First-principles data

With r²SCAN, we obtain for PuRh3B2 (No. 191) a maximum on-site magnetic moment of 4.98 μB, a Js of 0.00 T, an unsigned degree of spin polarisation at EF of 0.00 % and an energy of the lowest non-ferromagnetic order relative to the ferromagnetic state of -14.3 meV per magnetic atom.